Calculations on the band of the Hf-O stretch of OH bonded to Hf (mixed with the Hf-O stretch of O bonded to Hf and Ti; Hf-O stretch of OH bonded to Hf and Ti; one mode per cell) at the reacting site after the step Hf-O-H* + TiCl4 → Hf-O-TiCl3* + HCl (earlier: HfCl4 binds at O-H and loses Cl as HCl, then H2O replaces the grafted group's Cl with OH, releasing HCl (three times)) on α-cristobalite SiO2(101) with 4.9 single silanols per nm² (1.6 nm² cell) with DFT (PBEsol) (remark: not checked against measurements; the product may have lower forms; less sure, as it couples to atoms that were held) yield an infrared intensity (per cell, field normal to the surface) of 0.5 km/mol.